dititanium nitride (Ti$_{2}$N) in P4$_{2}$/mnm, $\mathrm{W_{i}}$ migration / r2SCAN / magnetic moment of W at the transition state: 0.0 Bohr magnetons / relaxation volume at the saddle point: 13.3 Å^3 / minimum W-N distance at the transition state: 2.08 Å / minimum W-Ti distance at the transition state: 2.33 Å
titanium (Ti) in P6$_{3}$/mmc, substitutional W (WTi) / r2SCAN / atomic magnetic moment of tungsten: 0.0 Bohr magnetons / Ω$_{rel}$: -2.4 Å^3 / shortest tungsten-titanium distance: 2.84 Å
copper (Cu) in Fm-3m, W impurity on the (100) surface, (9 -1 1) vicinal slab, no reconstruction, steps ∥ [011], terraces 11.4 Å across, 1 W/7.6 Å of step, W-for-Cu substitution in the surface layer at mid-terrace / PBEsol / atomic magnetic moment of tungsten: 0.0 Bohr magnetons
molybdenum (Mo) in Im-3m, W impurity on the (110) surface, (5 4 -1) vicinal slab, no reconstruction, steps ∥ [1-11], terraces 11.5 Å across, 1 W/8.1 Å of step, W-for-Mo substitution in the surface layer at the step foot / RPBE on rescaled PBEsol geometries / atomic magnetic moment of tungsten: 0.0 Bohr magnetons